Calculated properties

[optB88-vdW on rev-vdW-DF2 geometries] bare α-Al2O3(0001), ordered monolayer of the phosphonic acid C11H25O4P (R-PO(OH)2 → RPO3H* + H*, R = 11-hydroxyundecyl, H* on a surface anion), 5.11 molecules per nm², 1 per cell (remark: this kind of calculation missed its lab check; such changes were mostly too negative; protons moved, so the layer isn't quite the equation's product; includes a rearrangement of the surface): change in work function on coating (the step in the vacuum level, with no band bending) = -0.87 eV
[rev-vdW-DF2] pristine (100) facet of Cu, ordered monolayer of the phosphonic acid C8H19O3P (R-PO(OH)2 → RPO3H* + ½ H2, R = octyl), grafting density 5.26 molecules/nm², 2 per simulation cell (remark: this kind of calculation missed its lab check; such changes were mostly too negative; a proton has passed between the heads, so the equation gives their average form): change in work function on coating = -0.89 eV
[rev-vdW-DF2] pristine (111) facet of Ag, ordered monolayer of the thiol C12H10S (R-SH → RS* + ½ H2, R = biphenyl-4-yl), grafting density 4.63 molecules/nm², 2 per simulation cell (remark: this kind of calculation missed its lab check; without the metal adatoms that real thiolates bind; such changes were mostly too negative): change in work function on coating = -0.71 eV
[rev-vdW-DF2] bare (-111)-oriented monoclinic HfO2 surface, ordered monolayer of the phosphonic acid C8H19O3P (R-PO(OH)2 → RPO3H* + H*, R = octyl, H* on a surface anion), grafting density 2.29 molecules/nm², 1 per simulation cell (remark: this kind of calculation missed its lab check; such changes were mostly too negative; protons moved, so the layer isn't quite the equation's product): change in work function on coating (the step in the vacuum level, with no band bending) = -1.29 eV
[rev-vdW-DF2] pristine (110) facet of W, ordered monolayer of the alcohol C12H26O (R-OH → RO* + ½ H2, R = dodecyl), grafting density 4.72 molecules/nm², 1 per simulation cell (remark: this kind of calculation missed its lab check; such changes were mostly too negative): change in work function on coating = -2.38 eV
[r2SCAN+rVV10 on rev-vdW-DF2 geometries] bare Ru(0001), ordered monolayer of the sulfonic acid C18H38O3S (R-SO3H → RSO3* + ½ H2, R = octadecyl), 3.17 molecules per nm², 1 per cell (remark: this kind of calculation missed its lab check; such changes were mostly too negative): change in work function on coating = -2.48 eV
[r2SCAN+rVV10 on rev-vdW-DF2 geometries] pristine (111) facet of Au, ordered monolayer of the phosphonic acid C6H7O3P (R-PO(OH)2 → RPO3H* + ½ H2, R = phenyl), grafting density 3.92 molecules/nm², 2 per simulation cell (remark: this kind of calculation missed its lab check; such changes were mostly too negative; without the herringbone reconstruction): change in work function on coating = -1.05 eV
[rev-vdW-DF2] pristine (110) facet of Mo, ordered monolayer of the phosphonic acid C12H27O3P (R-PO(OH)2 → RPO3H* + ½ H2, R = dodecyl), grafting density 4.77 molecules/nm², 1 per simulation cell (remark: this kind of calculation missed its lab check; such changes were mostly too negative): change in work function on coating = -2.77 eV